Computed values

formula & symmetry & case & method & remark & result & lab value \\
\hline
triclinic CrAlCa$_2$F$_{10}$ & P$\bar{1}$, #2 & - & MS0 & - & maximum spin magnetic moment on a single atom 2.817 μ_B & - \\
cristobalite-type germanium dioxide & P4$_1$2$_1$2, #92 & substitutional sodium on the germanium site, 1 of 8 replaced & r2SCAN meta-GGA & - & computed largest spacing between adjacent energy levels near the Fermi level 1.919 eV; computed HOMO-LUMO gap 1.919 eV & undoped GeO2 (rutile, P42/mnm): band gap = 4.6 eV \\
cubic Zn$_2$TiMg(110) slab & Fm$\bar{3}$m, #225 & slab thickness = 4.5 Å & DFT (PBEsol) & - & specific surface energy 1.21 J m⁻² & - \\
orthorhombic ReWSSe$_3$ & Pmn2$_1$, #31 & isolated sheet, 1-layer-thick film & r2SCAN+rVV10+SOC & doubtful: the cells may differ in a second way, such as a distortion that only some of them made, so their differences needn't come from the stated change & cleavage energy E$_{cl}$ 0.40 J m⁻² & - \\
Cd3Zn2SeTe4 & Imm2 & (010) surface, 8.8 Å film & HSE06 hybrid DFT & - & ionization potential 5.73 eV & - \\
orthorhombic Mg$_3$S$_2$Se(010) slab & Immm, #71 & slab thickness = 7.9 Å & r2SCAN meta-GGA & - & specific surface energy 0.47 J m⁻² & - \\
tetragonal AgLa$_4$Mg$_3$ & P4/mmm, #123 & neutral lanthanum self-interstitial, 32-atom supercell & DFT (PBEsol) & - & DOS near E$_F$ (about ±0.4 eV) 0.968 states/eV per atom & - \\
Hg2Al3GaSe4 & Cm & - & DFT-LDA & - & enthalpy of formation -0.47 eV/atom & - \\
Si2GeSn & R3m & Bi substituting for Sn (site 1 of 2), 1 in 8 & HSE06 hybrid DFT & - & computed largest spacing between adjacent energy levels near the Fermi level 0.305 eV; computed HOMO-LUMO gap 0.000 eV & - \\
HfSn3S7Se & Cm & neutral Se-on-Sn antisite (next to 5 S and 1 Se), 24-atom cell & r2SCAN+D3(BJ) & - & average outward displacement of the defect's nearest neighbors -0.015 Å; maximum host-atom displacement Δr$_{max}$ 0.054 Å & - \\
Ga$_3$InSe$_4$ & - & isolated sheet & HISS & doubtful & CBM depth below vacuum 3.72 eV & - \\
cubic Ni$_3$Sb & Pm$\bar{3}$n, #223 & substitutional bismuth on the antimony site, 1 of 8 replaced & r2SCAN-L & - & DOS near E$_F$ (about ±0.4 eV) 1.163 states/eV per atom & - \\
monoclinic VMoS$_3$Se & Cm, #8 & isolated sheet, thickness of 2 layers & HSEsol & - & computed energy gap 0.00 eV & - \\
monoclinic Sc$_5$Y$_3$N$_8$ & Cm, #8 & substitutional arsenic on the nitrogen site (site 4 of 8), 1 of 16 replaced & r2SCAN meta-GGA & - & a-axis lattice constant 21.85 Å; length of lattice vector b 3.351 Å; lattice constant c 5.783 Å; ⟨d⟩ from the doped site to its 6 NNs 2.516 Å; ΔV$_{atom}$/V$_{atom}$ 4.571 % & - \\
rhombohedral ReCsF$_6$(11$\bar{2}$0) slab & R$\bar{3}$, #148 & slab thickness = 8.0 Å & SevenNet-l3i5+D3(BJ) (machine-learned potential) & - & specific surface energy 0.22 J m⁻² & - \\
Ca2CdSb2 & Pnma & (010) surface, 6.9 Å film & HSE06 hybrid DFT & - & CBM depth below vacuum 3.65 eV & - \\
orthorhombic Al$_2$Mn(010) slab & Fddd, #70 & slab thickness = 9.8 Å & HSE06 hybrid DFT & - & net spin moment 0.99 μB per atom & - \\
orthorhombic BiY$_2$SbO$_8$(010) slab & Cmmm, #65 & slab thickness = 7.2 Å & DFT-LDA & - & ionization potential 7.27 eV & - \\
PdZn5 & Cmmm & (010) surface, 17.3 Å film & DFT (PBEsol) & - & DOS near E$_F$ (about ±0.2 eV) 0.289 states/eV per atom & - \\
triclinic WNb$_6$C$_2$N$_5$ & P1, #1 & neutral vacancy on the niobium sublattice (site 5 of 6), 28-atom supercell & HSE06 hybrid DFT & - & DOS near E$_F$ (about ±0.4 eV) 0.220 states/eV per atom & - \\
hexagonal Pt$_2$Co(10$\bar{1}$0) slab & P$\bar{6}$2m, #189 & slab thickness = 6.3 Å & MEAM (force field) & - & specific surface energy 1.85 J m⁻² & - \\
AlB2N2P & P3m1 & C substituting for P (3-fold site), 25% C & TPSS & - & DOS near E$_F$ (about ±0.4 eV) 0.077 states/eV per atom & - \\
rhombohedral B$_5$PAs$_3$Sb & R3m, #160 & - & r2SCAN meta-GGA & - & computed minimum direct energy gap 1.720 eV & - \\
monoclinic Sn$_2$Ti$_2$S$_5$Se$_3$ & Cm, #8 & neutral vacancy on the sulfur sublattice (site 3 of 4), 24-atom supercell, referenced to the pure elements & DFT (PBEsol) & - & formation energy E$_f$ 0.86 eV & - \\
cubic GaLuY$_6$O & F$\bar{4}$3m, #216 & - & SevenNet-l3i5 (machine-learned potential) & - & enthalpy of formation -0.77 eV/atom & - \\
orthorhombic SnNb$_5$Ge$_2$ & Fmmm, #69 & neutral vacancy on the germanium sublattice (site 1 of 2), 32-atom supercell & r2SCAN meta-GGA & - & DOS near E$_F$ (about ±0.4 eV) 0.437 states/eV per atom & - \\
tetragonal Ir$_4$CaSi$_2$ & P4$_2$/mnm, #136 & neutral vacancy on the iridium sublattice, 28-atom supercell, referenced to the pure elements & rev-vdW-DF2 & doubtful: it includes the strain energy of another functional's geometry & formation energy E$_f$ 1.70 eV & - \\
tetragonal Rb$_2$GeBr$_2$I$_2$ & I4/mmm, #139 & - & TM & - & computed energy gap 1.32 eV & - \\
hexagonal Ga$_2$MnMg$_6$(10$\bar{1}$0) slab & P$\bar{6}$2m, #189 & slab thickness = 13.9 Å & r2SCAN meta-GGA & not the ground state & work function Φ 3.87 eV & - \\
inverse Heusler AlCoMn$_2$ & - & substitutional zirconium on the aluminum site, 1 of 8 replaced & DFT (PBEsol) & doubtful & a-axis lattice constant 5.688 Å; ⟨d⟩ from the doped site to its 8 NNs 2.507 Å; ΔV$_{atom}$/V$_{atom}$ 2.252 % & - \\
monoclinic HfLi$_2$Na$_2$O$_4$(001) slab & C2/m, #12 & slab thickness = 18.4 Å & HSE06 hybrid DFT & - & computed energy gap 4.21 eV & - \\
cubic AlGaCo$_2$(110) slab & Fm$\bar{3}$m, #225 & slab thickness = 4.0 Å & r2SCAN+SOC & - & DOS near E$_F$ (about ±0.2 eV) 0.648 states/eV per atom; maximum spin magnetic moment on a single atom 1.413 μ_B; magnitude of the largest atomic orbital magnetic moment 0.071 μ_B & - \\